Calculated properties

At the DFT (r2SCAN) level, NiSiP (P2$_1$/c) (NSP calculation) shows a density of 4.86 g/cm^3, a cohesive energy per atom of 4.56 eV atom⁻¹ and a D(E$_F$) of 0.101 per eV per atom.
According to DFT (r2SCAN), LaPd2Pb (Pmma) has a density of 10.02 g/cm^3, a signed distance to the hull of all other phases (positive above) of 6 meV atom⁻¹, a cohesive energy per atom of 4.50 eV atom⁻¹ and a D(E$_F$) of 0.51 per eV per atom.
According to r2SCAN+rVV10, BaB$_2$S (P4/nmm) has a density of 4.25 g/cm^3, a signed distance to the hull of all other phases (positive above) of 21 meV atom⁻¹ and a cohesive energy per atom of 5.72 eV atom⁻¹.
At the DFT (r2SCAN) level, Ni$_4$B$_3$ (P2$_1$/c) shows a density of 7.61 g/cm^3, a signed distance to the hull of all other phases (positive above) of 5 meV atom⁻¹, a cohesive energy per atom of 5.59 eV atom⁻¹ and a D(E$_F$) of 0.39 per eV per atom. As measured, Ni4B3 (phase not stated) has a density of 7.56 g/cm³ (X-ray).
According to DFT (r2SCAN), Ba$_{11}$As$_4$Se$_5$ (C2) has a density of 5.03 g/cm^3, a signed distance to the hull of all other phases (positive above) of 45 meV atom⁻¹ and a cohesive energy per atom of 4.15 eV atom⁻¹.
According to DFT (r2SCAN), LiPd4 (I4/m) has a density of 9.95 g/cm^3, a signed distance to the hull of all other phases (positive above) of 49 meV atom⁻¹, a cohesive energy per atom of 3.78 eV atom⁻¹ and a D(E$_F$) of 0.76 per eV per atom.
At the r2SCAN+rVV10 level, TlPb$_7$Te$_8$ (Fm$\bar{3}$m) shows a density of 8.19 g/cm^3, a signed distance to the hull of all other phases (positive above) of 18 meV atom⁻¹, a cohesive energy per atom of 3.20 eV atom⁻¹ and a D(E$_F$) of 0.40 per eV per atom.
At the DFT (r2SCAN) level, half-Heusler TiPdGe shows a density of 7.28 g/cm^3, a signed distance to the hull of all other phases (positive above) of 64 meV atom⁻¹ and a cohesive energy per atom of 4.89 eV atom⁻¹.
According to r2SCAN+rVV10, SrVN$_2$ (P4/nmm) has a density of 5.04 g/cm^3, a signed distance to the hull of all other phases (positive above) of 99 meV atom⁻¹ and a cohesive energy per atom of 5.44 eV atom⁻¹.
At the DFT (r2SCAN) level, Co3Ga7 (Im-3m) shows a density of 7.52 g/cm^3, a signed distance to the hull of all other phases (positive above) of 105 meV atom⁻¹, a cohesive energy per atom of 3.50 eV atom⁻¹ and a D(E$_F$) of 0.43 per eV per atom.
At the r2SCAN+rVV10 level, ScZr$_2$Ir$_3$SnTe$_2$ (Cm) shows a density of 10.34 g/cm^3, a signed distance to the hull of all other phases (positive above) of 26 meV atom⁻¹ and a cohesive energy per atom of 6.22 eV atom⁻¹.
According to DFT (r2SCAN), RbCu$_2$PaS$_4$ (Cmcm) has a density of 4.85 g/cm^3, a signed distance to the hull of all other phases (positive above) of -82 meV atom⁻¹ and a cohesive energy per atom of 4.65 eV atom⁻¹.
At the r2SCAN+rVV10 level, GdSc$_{22}$NbTe$_{12}$Se$_{24}$ (Pm) shows a density of 4.84 g/cm^3, a signed distance to the hull of all other phases (positive above) of 55 meV atom⁻¹, a cohesive energy per atom of 5.03 eV atom⁻¹ and a D(E$_F$) of 0.00 per eV per atom.
At the DFT (r2SCAN) level, HfGe$_3$O$_8$ (P2/c) shows a density of 7.48 g/cm^3 and a cohesive energy per atom of 5.66 eV atom⁻¹.
At the DFT (r2SCAN) level, Hf2Ta6N9 (Amm2) shows a density of 12.50 g/cm^3, a signed distance to the hull of all other phases (positive above) of 140 meV atom⁻¹, a cohesive energy per atom of 7.45 eV atom⁻¹ and a D(E$_F$) of 0.20 per eV per atom.
According to DFT (r2SCAN), andalusite (Al$_2$SiO$_5$) has a density of 3.15 g/cm^3 and a cohesive energy per atom of 6.46 eV atom⁻¹. In experiments on it, the density is 3.15 g/cm³ (andalusite).
At the r2SCAN+U+rVV10 level, Cr$_2$TiO$_8$ (P$\bar{3}$m1) shows a density of 3.18 g/cm^3 and a signed distance to the hull of all other phases (positive above) of 55 meV atom⁻¹.
According to DFT (r2SCAN), Ti$_3$Sn$_2$C$_2$ (P$\bar{3}$m1) has a density of 6.39 g/cm^3, a cohesive energy per atom of 5.82 eV atom⁻¹ and a D(E$_F$) of 0.199 per eV per atom.
According to r2SCAN+rVV10, Zr$_3$Ti$_3$W$_4$Se$_{17}$S$_3$ (P3) has a density of 6.25 g/cm^3, a cohesive energy per atom of 5.17 eV atom⁻¹ and a D(E$_F$) of 0.059 per eV per atom.
At the DFT (r2SCAN) level, PbTa$_2$O$_7$ (C2/c) shows a density of 8.93 g/cm^3, a signed distance to the hull of all other phases (positive above) of 42 meV atom⁻¹ and a cohesive energy per atom of 6.31 eV atom⁻¹.
At the r2SCAN+rVV10 level, SiO2 (C2/m) shows a density of 2.28 g/cm^3, a signed distance to the hull of all other phases (positive above) of 39 meV atom⁻¹ and a cohesive energy per atom of 6.52 eV atom⁻¹. Experimentally, SiO2 (phase not stated) has a cohesive energy of 424 kcal/mol. Experimentally, SiO2 (α-tridymite) has a density of 2.26 g/cm³.
At the DFT (PBEsol) level, CaSc$_2$O$_3$F (Cmcm) shows a density of 3.92 g/cm^3, a signed distance to the hull of all other phases (positive above) of 78 meV atom⁻¹ and a D(E$_F$) of 0.32 per eV per atom.
At the DFT (r2SCAN) level, Hg$_2$Au$_2$O$_7$ (Fd$\bar{3}$m) shows a density of 10.87 g/cm^3 and a cohesive energy per atom of 2.61 eV atom⁻¹.
According to DFT (r2SCAN), LiNi2Ge2 (P-3m1) has a density of 6.75 g/cm^3, a signed distance to the hull of all other phases (positive above) of 33 meV atom⁻¹, a cohesive energy per atom of 4.01 eV atom⁻¹ and a D(E$_F$) of 0.29 per eV per atom.